Simulation summary

Q: What does ωB97M-V//r2SCAN+rVV10 give for the reaction Al* + TMEDA(g) → Al(TMEDA)* (TMEDA = tetramethylethylenediamine) at a top Al atom (originally bonded to 3 O and 3 F) on surface-fluorinated α-Al2O3(0001), 15.3 F nm⁻² (1.37 nm² cell) (remark: not checked against measurements; a state may be metastable)?
A: The reaction energy of the ligand's uptake is -0.62 eV.

Q: What does PBEsol ΔSCF on r2SCAN+rVV10 geometries give for a C atom (bonded to 3 H and C; one of 3 alike) of intact adsorbed AlEt3 on bare RuAl (110) substrate (coverage 1.00 per nm²) (remark: not checked against measurements)?
A: The core-level C 1s binding-energy shift (relative to C bonded to 3 H and C in gaseous AlEt3, after adding the adsorbate-free surface's work function) is -1.45 eV.

Task: estimate the optB88-vdW on rev-vdW-DF2 geometries result for an ordered monolayer of the thiol C11H24S (R-SH → RS* + ½ H2, R = undecyl) on clean Cu(111) (4.55 molecules per nm², 1 per cell) (remark: this kind of calculation missed its lab check; without the metal adatoms that real thiolates bind; such changes were mostly too negative; noisy by about 0.05 eV).
Answer: change in work function on coating -1.07 eV

Q: What does r²SCAN give for the H_{i} defect in MoN in Pnma (most stable site, H next to 3 Mo and 4 N)?
A: The Bader charge of H is -0.16 e and the Bader volume of H is 2.3 Å³.

Q: What does LAK with a full core hole on r2SCAN geometries give for an O atom (neighbours Zn at 2.00 Å (which has 4 O), In at 2.09 Å (6 O), In at 2.10 Å (5 O)) in amorphous In-Ga-Zn oxide (In:Ga:Zn = 2:1:2) (defect-free, quenched sample 1, 1 eV broadening, energy scale calibrated to ZnO's measured peak) (remark: not checked against measurements; a learned potential made the glass)?
A: The peak cross-section of the O K-edge absorption (1st of 3 peaks) is 0.67 Mb, the peak cross-section of the O K-edge absorption (2nd of 3 peaks) is 0.88 Mb and the peak cross-section of the O K-edge absorption (3rd of 3 peaks) is 0.42 Mb.

Q: What does harmonic transition-state theory on optB88-vdW//rev-vdW-DF2 give for Mo(C2H5)F* dissociation into MoF* and C2H5* on Mo(110) (remark: the same calculation in rev-vdW-DF2 missed its lab check on barriers)?
A: The log10 of the forward rate constant in s⁻¹ (200 °C) is 6.6, the log10 of the forward rate constant in s⁻¹ (300 °C) is 7.7, the log10 of the forward rate constant in s⁻¹ (400 °C) is 8.5 and the log10 of the backward rate constant in s⁻¹ (300 °C, per site at unit coverages) is 8.2.

Task: estimate the ωB97M-V/SMD//B3LYP-D4 result for the second transition state in the aqueous cleavage of the Si-O bond of Si(CH3)(OH)2-OSiH3 (a cluster model of a low-k organosilicate) by H3PO4 (3 further explicit waters, etchant at 1 mol/L, associative path; at this point: Si-O breaks and H transfer).
Answer: Si-O Wiberg bond order (bond to the leaving group) 0.39, intrinsic atomic orbital charge on the central Si 1.76 e and intrinsic atomic orbital charge on the leaving O -0.94 e

Task: estimate the transition-state theory on r2SCAN+rVV10 result for the reaction C6H11* + H2 → C6H12 + H* at a full inhibitor layer of 3-hexyne (bound by hexyne + H* → C6H11*; 3.0 per nm²) on hydroxylated monoclinic ZrO2(-111) with 4.5 bridging OH nm⁻² (1.33 nm² cell, gas at 10 Pa) (remark: this method missed its lab check on layers' densities and losses; the adsorbed and transition states count from slightly different forms of the surface; the reference surface relaxed to a lower form; with estimated vibrations).
Answer: log10 of the net rate per site in s⁻¹, ignoring competing reactions (150 °C) -31.1, log10 of the net rate per site in s⁻¹, ignoring competing reactions (250 °C) -24.8, log10 of the net rate per site in s⁻¹, ignoring competing reactions (350 °C) -20.5 and log10 of the net rate per site in s⁻¹, ignoring competing reactions (450 °C) -17.4

Task: estimate the r2SCAN on HSE06 geometries result for C_{O}–V_{O} in HfZrO4 in Pc (polar orthorhombic phase, Hf and Zr in alternate (001) planes, charge +3, spin 1/2, on the O site with 1 Hf and 2 Zr at a mean 2.11 Å and the O site with 2 Hf and 1 Zr at a mean 2.11 Å, about C1 symmetry, nucleus: O with 2 Hf at 2.11 to 2.26 Å and 2 Zr at 2.15 to 2.29 Å, 2.64 Å from the atom with the most spin) (remark: in a test radical the isotropic part was over 25% off the all-electron value).
Answer: isotropic ¹⁷O hyperfine coupling a -14.1 MHz and axial ¹⁷O hyperfine coupling b (A∥ = a + 2b) -3.54 MHz

Task: estimate the r2SCAN (VASP) result for tin at a substitutional germanium site at the extrinsic stacking fault on the (111) plane in Ge in Fd-3m (charge 0).
Answer: relaxation volume (far from the fault) 10.7 Å³

Q: What does transition-state theory with Eckart tunneling on ωB97M-V//ωB97X-D3(BJ) give for the gas-phase addition MoO2(acac)2 + H2 → Mo(acac)2(OH)2 (acac: acetylacetonate) (remark: not checked against measurements; needs a change of spin, so may be far slower; may be far slower at low pressure; a path in another spin may be far faster)?
A: The log10 of the rate constant in cm³ molecule⁻¹ s⁻¹ (100 °C, singlet path, high-pressure limit) is -37.0, the log10 of the rate constant in cm³ molecule⁻¹ s⁻¹ (200 °C, singlet path, high-pressure limit) is -32.6, the log10 of the rate constant in cm³ molecule⁻¹ s⁻¹ (300 °C, singlet path, high-pressure limit) is -29.3 and the log10 of the rate constant in cm³ molecule⁻¹ s⁻¹ (400 °C, singlet path, high-pressure limit) is -26.9.

Q: What does HSE06 give for monoclinic (P21/c) HfO2 with Ge on 18.8% of the cation sites (stress-free, one quasi-random Hf26Ge6O64 cell) (remark: not checked against measurements; the monoclinic phase is strongly distorted)?
A: The mean optical permittivity is 4.20.